S on O's site next to a vacancy of Si in α-quartz SiO2 in P3221 was studied in HSE (remark: S_O(+2) may not be converged; the host may rearrange around S_O(+2)), where its association energy (EF at the VBM, energy released on pairing) equals 12.84 eV. Within r²SCAN with HSE06 band edges, a C substitutional on P (CP) in chalcopyrite MgSiP₂ in I-42d (optimal growth conditions for forming the defect) (remark: further charges may be stable) is found to have an energy of formation for net charge +1 with the electron chemical potential at the VBM of 3.31 eV, an energy of formation for net charge 0 with the electron chemical potential at the VBM of 2.88 eV and an energy of formation for net charge -1 with the electron chemical potential at the VBM of 3.22 eV.